Calculations on a surface Ru atom (bonded to O and 9 Ru, and to Cl of the adsorbate; 1.1 Å below the adsorbate-free surface's top heavy atom; one of 4 alike) beside reacted Si2Cl6 (split into Cl4Si2 (on O and Ru) and 2 × Cl (on Ru)) on (2×2)-O/Ru(0001) (0.25 ML, hcp hollow) (coverage 0.99 per nm²) with RPBE ΔSCF on r2SCAN+rVV10 geometries (remark: its lab check passed, but had no case like this; other products may be lower) yield a Ru 3d5/2 binding energy (referenced to the Fermi level, calibrated to one measured line) of 280.18 eV and a Ru 3d5/2 chemical shift referenced to the substrate's own Ru 3d5/2 line of 0.18 eV.